First-principles data

PBEsol run on HfMoCN (P3m1, #156) finished: DOS near EF (about ±0.2 eV) = 0.355 states/eV per atom, average band velocity magnitude at EF = 3.980 10⁵ m/s